crystal; symmetry; functional; min. optical phonon freq. (Γ point) [cm-1]; ω_max(Γ) with LO–TO splitting [cm-1]
Na5O2(OH); Cmc2_1; r2SCAN+rVV10; 40; 3621